Sc$_3$AsTe$_3$ (space group No. 214), (100) facet / r2SCAN+rVV10 / ionization potential (IP) 4.92 eV
D024 TiPd$_3$ (space group No. 194), (0001) facet / DFT-r2SCAN / surface energy 1.72 J/m2
MgHg$_2$Se$_3$ (space group No. 36), light: lamp, lifetime: 1, gap: HSE06, bands: semilocal / AMSET (on r2SCAN+U's bands) / electron mobility μ$_n$ in the solar cell 382.0 cm²/Vs / μ$_p$ in the cell 10.1 cm²/Vs
β-Co$_2$SiO$_4$ / r2SCAN+U / density ρ 5.03 g/cm3 / formation energy ΔE$_{cp}$ relative to the most competing phases 23 meV atom⁻¹ [measured: density 5.044 g/cm³ (beta (modified spinel), from unit cell)]
CdCr$_2$Se$_4$ spinel / DFT-r2SCAN / largest atom-resolved magnetic moment 2.96 μ_B / μ$_{0M}$ 0.44 T / energy by which FM order is favored over the best competing order 17 meV per magnetic atom [measured: saturation magnetisation 0.448 T (spinel, 4.2 K)]
Hf3Nb2Ga3 (space group P63/mcm), (11-21) surface / DFT-r2SCAN / workfunction 4.20 eV
P$_4$S$_{10}$ (space group No. 2), (110) facet / r2SCAN+D4 / surface energy 0.11 J/m2
Cd$_3$BeTe$_4$ (space group No. 215) / HSE06, with r2SCAN's spin-orbit correction / computed cell absorber E$_g$ 1.84 eV
TiTaO$_4$ (space group No. 109), start: HSE06 / spin-polarised G₀W₀@HSE06 (with PBEsol+U's spin-orbit coupling added) / HSE06+G0W0 band gap with spin-orbit coupling 2.35 eV / CBM spin splitting (G0W0+SOC, HSE06 starting point) 0.00 eV / E(lowest empty d) − E$_{CBM}$ (G₀W₀/HSE06 + SOC) 0.00 eV
KLiZrSe$_3$ (space group No. 63) / DFT-HSE06 / computed energy band gap 1.66 eV
Mn$_2$FeTi$_3$(PO$_4$)$_6$ (space group No. 146) / DFT-HSE06 / HSE06 Young's modulus 148 GPa / shear modulus 56.4 GPa / HSE06 bulk modulus 131 GPa
Fe$_3$Co$_4$Ge$_2$ (space group No. 164), (10$\bar{1}$0) facet / DFT-r2SCAN / surface energy 2.15 J/m2
MgV2O5 (space group Cmcm), bands: r2scan, kelvin: 600 / r2SCAN+DMFT on the frontier bands at 600 K, paramagnetic / paramagnetic gap from DMFT on the frontier bands 3.4 eV / long-lived local moment along one axis from paramagnetic DMFT on the frontier bands 1 μ_B
La$_3$Zn$_2$Ge$_2$ (space group No. 71), (001) facet / DFT-r2SCAN / workfunction 2.24 eV
DyZnAl (space group No. 194) / DFT-r2SCAN / bulk modulus B 77 GPa
double perovskite Ba$_2$ZnMoO$_6$, (331) facet / DFT-r2SCAN (remark: may be polar) / surface energy 1.03 J/m2
Ca$_2$SeBr$_2$ (space group No. 164) / AFQMC on cohesion (with the RPA's size correction) / AFQMC cohesive energy 4.142 eV/atom / correlation share of E$_{coh}$ 25 %
Li$_3$BO$_3$ (space group No. 14) / DFT-HSE06 / computed E$_g$ (direct) 7.27 eV
SrGe2 (space group Pnma) / DFT-HSE06 / computed energy band gap 0.77 eV
K$_2$ZnH$_4$ (space group No. 62) / DFT-r2SCAN / shear modulus 13 GPa / Young's modulus (Y) 32 GPa
ordered In$_{0.75}$Al$_{0.25}$Sb (space group No. 215) / DFT-HSE06 / computed energy band gap 0.84 eV
ordered CuTe$_{0.75}$S$_{0.25}$ (space group No. 25) / r2SCAN+rVV10 / total magnetic moment per atom 0.00 Bohr magnetons per atom
Ti$_4$Ta$_2$C$_5$ (space group No. 12) / r2SCAN+DMFT at 600 K with a fixed double counting / magnetic-ion character at the poorer band edge in DMFT, set to 0 if gapless or if a wide band determines the gap 0.00 %
GaAlAsP (space group R3m), (11-20) surface / DFT-r2SCAN / surface energy 0.87 J/m2